Simulation summary

We ran r2SCAN on an In atom (bonded to 6 O; 3.07 Å from the defect) at interstitial H (charge -1; as H on metal; nearest metals Ga at 1.6 Å, In at 2.6 Å, Ga at 2.7 Å, Zn at 2.7 Å and Ga at 2.8 Å) in amorphous oxide with a metal composition of In:Ga:Zn = 2:1:1 (remark: such values missed their lab check, which had only other elements; a learned potential made the glass; usually not the lowest form at this charge) and found that its ¹¹⁵In nuclear quadrupole coupling constant (C_Q) is 96 MHz and its electric-field-gradient (EFG) asymmetry η is 0.86.
When an In atom (bonded to 5 O; to 6 O without the defect; 2.77 Å from the defect) at an O vacancy holding one H (charge +1; as H on metal; the missing O was bonded to 3 In and 1 Ga; nearest metals Ga at 1.8 Å, In at 2.2 Å, In at 2.3 Å, In at 2.8 Å and Ga at 3.4 Å) in amorphous InGaO_x (In/Ga = 3/1) is calculated with r2SCAN (remark: such values missed their lab check, which had only other elements; a learned potential made the glass), the ¹¹⁵In nuclear quadrupole coupling constant (C_Q) is -190 MHz and the electric-field-gradient (EFG) asymmetry η is 0.35.
We ran HSE06 on r2SCAN geometries on an In atom (bonded to 5 O and 1 H; to 6 O without the defect; 1.99 Å from the defect) at an O vacancy holding two H (charge +2; as one H on metal and a hydroxyl; the missing O was bonded to 3 In and 1 Zn; nearest metals In at 2.1 Å, In at 2.2 Å, Zn at 2.7 Å, In at 2.7 Å and Zn at 2.9 Å) in amorphous oxide with a metal composition of In:Ga:Zn = 3:1:1 (remark: such values missed their lab check, which had only other elements; a learned potential made the glass) and found that its ¹¹⁵In nuclear quadrupole coupling constant (C_Q) is -142 MHz.
When an In atom (bonded to 6 O; 3.89 Å from the defect) at an O vacancy holding one H (charge +1; as H on metal; the missing O was bonded to 1 In and 2 Zn; nearest metals Zn at 1.9 Å, Zn at 2.0 Å, In at 2.1 Å, In at 3.3 Å and Ga at 3.4 Å) in amorphous oxide with a metal composition of In:Ga:Zn = 3:1:2 is calculated with LAK on r2SCAN geometries (remark: such values missed their lab check, which had only other elements; a learned potential made the glass), the ¹¹⁵In nuclear quadrupole coupling constant (C_Q) is -106 MHz.
When an In atom (with a share of the trapped electrons; neighbours O at 2.10, 2.19, 2.25 and 2.30 Å; nearest metal Ga at 2.67 Å; 1.52 Å from the defect) at an O vacancy with one H 3.5 Å away (charge -1; as H on metal; the missing O was bonded to 1 In and 2 Ga; the metals nearest to the vacant site are In at 1.5 Å, Ga at 1.7 Å, In at 2.6 Å, Ga at 2.9 Å and Ga at 3.2 Å) in amorphous oxide with a metal composition of In:Ga:Zn = 1:2:1 is calculated with LAK on r2SCAN geometries (remark: such values missed their lab check, which had only other elements; a learned potential made the glass; metals trap two of the electrons, and in HSE06 such forms are almost never as stable as charge +1), the ¹¹⁵In nuclear quadrupole coupling constant (C_Q) is -377 MHz and the electric-field-gradient (EFG) asymmetry η is 0.29.
When an In atom (bonded to 5 O; 3.73 Å from the defect) at an O vacancy (charge 0; the missing O was bonded to 1 In and 2 Ga; nearest metals In at 1.3 Å, Ga at 1.6 Å, In at 3.5 Å, Ga at 3.5 Å and Ga at 3.5 Å) in amorphous InGaO_x (In/Ga = 1/1) is calculated with r2SCAN (remark: such values missed their lab check, which had only other elements; a learned potential made the glass; includes a lasting rearrangement of the glass; the sign means little, as η is near 1), the ¹¹⁵In nuclear quadrupole coupling constant (C_Q) is 94 MHz and the electric-field-gradient (EFG) asymmetry η is 1.
When an In atom (bonded to 5 O; 2.33 Å from the defect) at an O vacancy with one H 3.3 Å away (charge -1; as H on metal; the missing O was bonded to 3 In; the metals nearest to the vacant site are In at 1.4 Å, In at 1.9 Å, In at 2.3 Å, In at 3.1 Å and In at 3.8 Å) in In$_2$O$_3$ in the amorphous state is calculated with LAK on r2SCAN geometries (remark: such values missed their lab check, which had only other elements; a learned potential made the glass; metals trap two of the electrons, and in HSE06 such forms are almost never as stable as charge +1), the ¹¹⁵In nuclear quadrupole coupling constant (C_Q) is -227 MHz.
We ran HSE06 on r2SCAN geometries on an In atom (bonded to 6 O at 2.12 to 2.36 Å) in amorphous InZnO_x (In/Zn = 1/1) (defect-free, quenched sample 6) (remark: such values missed their lab check, which had only other elements; a learned potential made the glass) and found that its ¹¹⁵In nuclear quadrupole coupling constant (C_Q) is 195 MHz.
We ran r2SCAN on an In atom (bonded to 5 O; 3.57 Å from the defect) at interstitial H (charge -1; as a hydroxyl; nearest metals In at 2.6 Å, In at 2.6 Å, In at 2.7 Å, In at 2.8 Å and In at 3.1 Å) in amorphous oxide with a metal composition of In:Ga:Zn = 10:1:1 (remark: such values missed their lab check, which had only other elements; a learned potential made the glass; it may ionize in a larger cell; metals trap two of the electrons, and in HSE06 such forms are almost never as stable as charge +1) and found that its ¹¹⁵In nuclear quadrupole coupling constant (C_Q) is 202 MHz and its electric-field-gradient (EFG) asymmetry η is 0.84.
We ran HSE06 on r2SCAN geometries on an In atom (with a share of the trapped electrons; neighbours O at 2.10, 2.17 and 2.21 Å; nearest metal In at 2.82 Å; 3.06 Å from the defect) at interstitial H (charge -1; as a hydroxyl; nearest metals In at 2.6 Å, In at 2.8 Å, In at 2.8 Å, In at 2.8 Å and In at 2.8 Å) in amorphous In-Zn oxide (In:Zn = 5:1) (remark: such values missed their lab check, which had only other elements; a learned potential made the glass; it may ionize in a larger cell; metals trap two of the electrons, and in HSE06 such forms are almost never as stable as charge +1; includes a lasting rearrangement of the glass; the sign means little, as η is near 1) and found that its ¹¹⁵In nuclear quadrupole coupling constant (C_Q) is 404 MHz and its electric-field-gradient (EFG) asymmetry η is 0.97.
We ran LAK on r2SCAN geometries on an In atom (bonded to 5 O; 3.69 Å from the defect) at an O vacancy with one H 4.0 Å away (charge -1; as H on metal; the missing O was bonded to 1 In, 1 Ga and 1 Zn; the metals nearest to the vacant site are Ga at 1.4 Å, In at 1.7 Å, Zn at 2.2 Å, Zn at 3.3 Å and In at 3.5 Å) in InGaZnO$_4$ in the amorphous state (remark: such values missed their lab check, which had only other elements; a learned potential made the glass; metals trap two of the electrons, and in HSE06 such forms are almost never as stable as charge +1) and found that its ¹¹⁵In nuclear quadrupole coupling constant (C_Q) is 266 MHz.
When an In atom (bonded to 6 O at 2.08 to 2.40 Å) in amorphous InZnO_x (In/Zn = 2/1) (defect-free, quenched sample 3) is calculated with HSE06 on r2SCAN geometries (remark: such values missed their lab check, which had only other elements; a learned potential made the glass), the ¹¹⁵In nuclear quadrupole coupling constant (C_Q) is -144 MHz.
We ran LAK on r2SCAN geometries on an In atom (bonded to 5 O; 2.83 Å from the defect) at interstitial H (charge -1; as a hydroxyl; nearest metals Zn at 2.4 Å, In at 2.7 Å, In at 2.8 Å, In at 2.8 Å and Ga at 3.4 Å) in amorphous oxide with a metal composition of In:Ga:Zn = 4:2:3 (remark: such values missed their lab check, which had only other elements; a learned potential made the glass; it may ionize in a larger cell; metals trap two of the electrons, and in HSE06 such forms are almost never as stable as charge +1; includes a lasting rearrangement of the glass; the sign means little, as η is near 1) and found that its ¹¹⁵In nuclear quadrupole coupling constant (C_Q) is 111 MHz.
When an In atom (neighbours O at 2.07, 2.07, 2.10 and 2.15 Å; H at 1.81 Å; nearest metal Zn at 3.22 Å; 1.81 Å from the defect) at interstitial H (charge -1; as H on metal; nearest metals In at 1.8 Å, In at 1.9 Å, Zn at 2.7 Å, Zn at 3.4 Å and In at 3.4 Å) in amorphous oxide with a metal composition of In:Ga:Zn = 5:1:3 is calculated with HSE06 on r2SCAN geometries (remark: such values missed their lab check, which had only other elements; a learned potential made the glass; usually not the lowest form at this charge; includes a lasting rearrangement of the glass), the ¹¹⁵In nuclear quadrupole coupling constant (C_Q) is 156 MHz and the electric-field-gradient (EFG) asymmetry η is 0.83.
We ran LAK on r2SCAN geometries on an In atom (bonded to 4 O; to 5 O without the defect; 1.81 Å from the defect) at an O vacancy (charge 0; the missing O was bonded to 2 In and 1 Zn; nearest metals Zn at 1.6 Å, In at 1.7 Å, In at 1.8 Å, In at 3.3 Å and Zn at 3.6 Å) in amorphous InZnO_x (In/Zn = 1/2) (remark: such values missed their lab check, which had only other elements; a learned potential made the glass) and found that its ¹¹⁵In nuclear quadrupole coupling constant (C_Q) is -105 MHz.
We ran r2SCAN on an In atom (bonded to 5 O at 2.06 to 2.23 Å) in amorphous oxide with a metal composition of In:Ga:Zn = 1:3:6 (defect-free, quenched sample 5) (remark: such values missed their lab check, which had only other elements; a learned potential made the glass) and found that its ¹¹⁵In nuclear quadrupole coupling constant (C_Q) is -150 MHz and its electric-field-gradient (EFG) asymmetry η is 0.83.
When an In atom (with a share of the trapped electrons; neighbours O at 2.23, 2.24, 2.28, 2.36 and 2.45 Å; nearest metal Zn at 2.61 Å; 3.31 Å from the defect) at interstitial H (charge -1; as a hydroxyl; nearest metals Ga at 2.3 Å, Ga at 2.5 Å, Ga at 2.5 Å, Ga at 2.9 Å and In at 3.3 Å) in amorphous In-Ga-Zn oxide (In:Ga:Zn = 1:4:1) is calculated with r2SCAN (remark: such values missed their lab check, which had only other elements; a learned potential made the glass; metals trap two of the electrons, and in HSE06 such forms are almost never as stable as charge +1; includes a lasting rearrangement of the glass), the ¹¹⁵In nuclear quadrupole coupling constant (C_Q) is -317 MHz and the electric-field-gradient (EFG) asymmetry η is 0.33.
We ran HSE06 on r2SCAN geometries on an In atom (bonded to 6 O; 2.13 Å from the defect) at an O vacancy with one H 4.2 Å away (charge -1; as H on metal; the missing O was bonded to 4 Zn; the metals nearest to the vacant site are Zn at 1.5 Å, Zn at 1.7 Å, In at 2.1 Å, Zn at 2.7 Å and Zn at 3.3 Å) in amorphous oxide with a metal composition of In:Ga:Zn = 1:1:4 (remark: such values missed their lab check, which had only other elements; a learned potential made the glass; it may ionize in a larger cell; metals trap two of the electrons, and in HSE06 such forms are almost never as stable as charge +1) and found that its ¹¹⁵In nuclear quadrupole coupling constant (C_Q) is 300 MHz.
When an In atom (bonded to 5 O; 3.90 Å from the defect) at an O vacancy holding one H (charge -1; as H on metal; the missing O was bonded to 2 In and 2 Ga; nearest metals In at 1.9 Å, Ga at 2.1 Å, In at 2.2 Å, Ga at 2.3 Å and Ga at 3.4 Å) in amorphous InGaO_x (In/Ga = 2/1) is calculated with LAK on r2SCAN geometries (remark: such values missed their lab check, which had only other elements; a learned potential made the glass; it may ionize in a larger cell; metals trap two of the electrons, and in HSE06 such forms are almost never as stable as charge +1; includes a lasting rearrangement of the glass), the ¹¹⁵In nuclear quadrupole coupling constant (C_Q) is -321 MHz.
When an In atom (bonded to 6 O; 3.48 Å from the defect) at interstitial H (charge -1; as a hydroxyl; nearest metals Ga at 2.6 Å, Ga at 2.6 Å, Ga at 2.8 Å, Ga at 3.4 Å and Zn at 3.4 Å) in amorphous oxide with a metal composition of In:Ga:Zn = 2:3:1 is calculated with HSE06 on r2SCAN geometries (remark: such values missed their lab check, which had only other elements; a learned potential made the glass; it may ionize in a larger cell; metals trap two of the electrons, and in HSE06 such forms are almost never as stable as charge +1), the ¹¹⁵In nuclear quadrupole coupling constant (C_Q) is 217 MHz.
We ran r2SCAN on an In atom (bonded to 6 O; 3.90 Å from the defect) at an O vacancy holding one H (charge +1; as H on metal; the missing O was bonded to 4 In; nearest metals In at 2.1 Å, In at 2.3 Å, In at 2.5 Å, In at 2.6 Å and Ga at 3.3 Å) in amorphous oxide with a metal composition of In:Ga:Zn = 4:1:1 (remark: such values missed their lab check, which had only other elements; a learned potential made the glass) and found that its ¹¹⁵In nuclear quadrupole coupling constant (C_Q) is -165 MHz and its electric-field-gradient (EFG) asymmetry η is 0.86.
We ran r2SCAN on an In atom (bonded to 6 O; 3.48 Å from the defect) at interstitial H (charge -1; as a hydroxyl; nearest metals Ga at 2.6 Å, Ga at 2.6 Å, In at 2.6 Å, Ga at 2.6 Å and In at 2.7 Å) in amorphous In-Ga-Zn oxide (In:Ga:Zn = 3:2:1) (remark: such values missed their lab check, which had only other elements; a learned potential made the glass; it may ionize in a larger cell; metals trap two of the electrons, and in HSE06 such forms are almost never as stable as charge +1) and found that its ¹¹⁵In nuclear quadrupole coupling constant (C_Q) is 152 MHz and its electric-field-gradient (EFG) asymmetry η is 0.10.
We ran LAK on r2SCAN geometries on an In atom (bonded to 6 O; 3.86 Å from the defect) at an O vacancy holding two H (charge 0; as two H on metals; the missing O was bonded to 3 Ga; nearest metals Ga at 1.9 Å, Ga at 2.3 Å, Ga at 2.7 Å, Ga at 3.0 Å and Ga at 3.3 Å) in amorphous InGaO_x (In/Ga = 1/2) (remark: such values missed their lab check, which had only other elements; a learned potential made the glass; includes a lasting rearrangement of the glass) and found that its ¹¹⁵In nuclear quadrupole coupling constant (C_Q) is 203 MHz.
When an In atom (bonded to 5 O; 3.77 Å from the defect) at interstitial H (charge +1; as a hydroxyl; nearest metals In at 2.7 Å, In at 2.8 Å, Zn at 2.9 Å, Zn at 2.9 Å and Ga at 3.1 Å) in amorphous oxide with a metal composition of In:Ga:Zn = 1:1:2 is calculated with HSE06 on r2SCAN geometries (remark: such values missed their lab check, which had only other elements; a learned potential made the glass), the ¹¹⁵In nuclear quadrupole coupling constant (C_Q) is 150 MHz.
When an In atom (bonded to 6 O; 3.50 Å from the defect) at an O vacancy holding one H (charge -1; as H on metal; the missing O was bonded to 2 In and 2 Zn; nearest metals Zn at 1.5 Å, In at 1.7 Å, Zn at 2.1 Å, In at 2.5 Å and In at 3.5 Å) in amorphous oxide with a metal composition of In:Ga:Zn = 2:1:3 is calculated with r2SCAN (remark: such values missed their lab check, which had only other elements; a learned potential made the glass; it may ionize in a larger cell; metals trap two of the electrons, and in HSE06 such forms are almost never as stable as charge +1), the ¹¹⁵In nuclear quadrupole coupling constant (C_Q) is 106 MHz and the electric-field-gradient (EFG) asymmetry η is 0.58.
When an In atom (bonded to 5 O at 2.05 to 2.36 Å) in amorphous In-Ga-Zn oxide (In:Ga:Zn = 2:1:2) (defect-free, quenched sample 5) is calculated with HSE06 on r2SCAN geometries (remark: such values missed their lab check, which had only other elements; a learned potential made the glass), the ¹¹⁵In nuclear quadrupole coupling constant (C_Q) is 213 MHz.